DFT results

α-cristobalite SiO2(101) with 4.9 single silanols per nm², band of the bend of CH bonded to two C (mixed with the C-C stretch of CH bonded to two C; the highest in wavenumber of 7 such; one mode per cell) at the reacting site after the step O-H* + SiPh(OMe)3 → O-SiPh(OMe)2* + MeOH, 1.6 nm² cell by r2SCAN+rVV10 (remark: the product may have lower forms) => band composition (share of the assigned motion) 54 %
Si(100)-(2×1), with one OH and one H on each dimer, and every OH on the same side of the row, band of the umbrella of CH3 bonded to C (mixed with the wag of CH2 bonded to C and N; 3 modes per cell) at the reacting site after the step O-H* + Hf(NEtMe)4 → O-Hf(NEtMe)3* + HNEtMe, 1.2 nm² cell by r2SCAN+rVV10 (remark: the product may have lower forms) => band composition (share of the assigned motion) 65 %
hydroxylated (-111) surface of monoclinic HfO2 with 2.3 terminal OH/nm² and 2.3 bridging OH/nm², band of the torsion of OH bonded to Hf (one mode per cell) at the reacting site before the step O-H* + HfBr4 → O-HfBr3* + HBr, 1.3 nm² surface cell by r2SCAN+rVV10 => band composition (share of the assigned motion) 71 %
β-Si3N4(0001) with NH2 and NH coverages of 6.0 and 6.0 nm⁻², band of the bend of NH bonded to two Si (mixed with the antisymmetric Si-N stretch of NH bonded to two Si; the higher in wavenumber of 2 such; one mode per cell) at the reacting site after the step N-H* + MoCl5 → N-MoCl4* + HCl, 1.5 nm² surface cell by r2SCAN+rVV10 (remark: the product may have lower forms) => band composition (share of the assigned motion) 79 %
hydroxylated α-Al2O3(0001) slab bearing 15.3 bridging OH per square nanometer of surface, band of the Hf-Cl stretch of Cl bonded to Hf (one mode per cell) at the reacting site after the step O-H* + O-HfCl3* → (O)2HfCl2* + HCl (earlier: HfCl4 binds at O-H and loses Cl as HCl), 1.4 nm² surface cell by r2SCAN+rVV10 (remark: the product may have lower forms; less sure, as it couples to atoms that were held) => band composition (share of the assigned motion) 62 %
AlN(0001) with H2O on one quarter of the topmost Al atoms and OH on all the others, band of the rock of OH2 bonded to Al (3 modes per cell), 1.0 nm² surface cell by r2SCAN+rVV10 (remark: the slab has an unscreened polarization field; noisy force constants) => band composition (share of the assigned motion) 75 %